DFT results

hybrid DFT (HSE06) predicts that a neutral Pd vacancy in MgZrPd2 (P4/mmm) (32-atom cell, from the pure elements) (remark: doubtful: it includes the strain energy of another functional's geometry) has a formation energy of 2.15 eV.
BEEF-vdW predicts that a (100)-oriented surface of Ag4ZnIn2 (#12) (11.6 Å film) has a surface energy of 0.60 J/m2.
TM predicts that S replacing F (S_{F}) (site 1 of 2) in WHg2TlF6 (#71) (1 in 18) has a density of states within about 0.4 eV of the Fermi level of 0.750 states/eV per atom.
hybrid DFT (HSE06) gives NiCuAl4 (#164) a density of states within about 0.2 eV of the Fermi level of 0.253 states/eV per atom.
TM gives a (10-11)-oriented surface of Ge5Si (#189) (8.8 Å film, hydrogen-capped) (remark: doubtful: the run may have ended in a false, metastable or unconverged electronic or spin state) a theoretical band gap of 0.46 eV.
DFT (r2SCAN) gives La2AlGa (#63) a volume of 25.8 Å³/atom.
PET-MAD-S 1.6 (machine-learned potential) predicts that a neutral Bi-on-Ca antisite defect (Bi_{Ca}) in Ca2GaBi4 (#139) (28-atom cell, from the pure elements) has a formation energy of 3.09 eV.
DD-r2SCANH predicts that Hg substituting for Cu in CuBC4N4 (P-43m) (1 in 4) has a theoretical gap between filled and empty levels of 3.146 eV, a net spin moment of the cell of 1 μB and a largest spin moment on one atom of 0.505 μB.
DFT (PBEsol) predicts that a (11-20) thin film of HfN (about 8 Å thick, with Ti for the outermost Hf) has a theoretical band gap of 0.00 eV.
r2SCAN+rVV10 predicts that Li replacing Ga (Li_{Ga}) (site 1 of 2) in monoclinic Ga2S3 (1 in 24) (remark: doubtful: it includes the strain energy of another functional's geometry) has a substitution energy of 1.33 eV.
DFT (PBEsol) gives S replacing Te (S_{Te}) in rock-salt SnTe (1 in 16) (remark: doubtful) a substitution energy of -0.05 eV.
r2SCAN+D3(BJ) predicts that a sheet of HfSbTe4 (C2/m) (2 layers) has a density of states within about 0.2 eV of the Fermi level of 0.365 states/eV per atom.